Computed values

| crystal | space group | theory | longitudinal speed of sound in a polycrystal [km/s] | transverse speed of sound in a polycrystal [km/s] | elastic Debye temperature [K] |
|---|---|---|---|---|---|
| Sn2Ge7Si3 | P3m1, trigonal | DFT-PBEsol | 5.055 | 3.007 | 344.2 |
| In2Sc6CN | Fm-3m, cubic | DFT (LDA) | 6.930 | 4.291 | 545.4 |
| CuPd2Fe | P4/mmm, tetragonal | optPBE-vdW | 4.742 | 2.314 | 321.4 |
| PtGaGe | F-43m | PET-OMat-S (machine-learned potential) | 3.682 | 1.424 | 182.3 |
| AgCuLa4Mg6 | Fmm2, orthorhombic | DFT-HSE06 | 3.711 | 2.057 | 227.5 |
| AuCuPdTi | I-4m2, tetragonal | DFT-PBEsol | 4.603 | 2.099 | 288.9 |
| MnPdNi10 | C2/m | DFT-PBEsol | 6.105 | 3.273 | 490.4 |
| Y6Sb3TeSe2 | C2/m, monoclinic | DFT-PBEsol | 4.537 | 2.575 | 285.0 |